formula  space group  system  theory  remark  maximum spin magnetic moment on a single atom [Bohr magnetons]
BaSrMnWO6  #216  at 16 GPa  PBE+U  doubtful: the k-mesh, or the interpolation on it, may be too coarse  3.832